MoN2F4 (No. 2)
functional: DFT-HSE06
optical dielectric constant: 2.17
refractive index: 1.47
birefringence: 0.198
reflectance R (hν < Eg): 0.036
clamped-ion polarisability: 7.32 Å³ per formula unit

magnesium manganese selenide Mg6MnSe8 (No. 225)
functional: DFT-HSE06
optical dielectric constant: 7.23
refractive index: 2.69
birefringence: 0.000
reflectance R (hν < Eg): 0.209
clamped-ion polarisability: 51.6 Å³ per formula unit

Na3VOS3 (No. 62)
functional: DFT-r2SCAN
optical dielectric constant: 3.83
ε_ionic: 4.26
refractive index: 1.96
birefringence: 0.249
reflectance R (hν < Eg): 0.105
clamped-ion polarisability: 19.5 Å³ per formula unit

BiScTeO6 (No. 163)
functional: DFT-r2SCAN
optical dielectric constant: 4.72
ε_ionic: 24.0
refractive index: 2.17
birefringence: 0.053
reflectance R (hν < Eg): 0.137
clamped-ion polarisability: 16.1 Å³ per formula unit